{"compound": "wurtzite cadmium oxide", "space_group": "P63mc, hexagonal", "system": "+3% biaxial strain in the (11-20) plane, other dimensions held", "method": "PBEsol", "energy relative to the unstrained cell [meV/atom]": 17.77, "mean in-plane stress, positive in tension [GPa]": 5.705}
{"compound": "AlIn2As2Sb", "space_group": "P3m1, trigonal", "system": "-2.4% biaxial strain in the (0001) plane", "method": "r²SCAN", "volume [Å³ per atom]": 27.7}
{"compound": "GeAs2STe3", "system": "nanosheet", "method": "LDA", "remark": "doubtful", "electron affinity [eV]": 4.33}
{"compound": "SnGe", "space_group": "P3m1", "system": "-1% biaxial strain in the (0001) plane", "method": "rSCAN", "theoretical band gap [eV]": 0.00}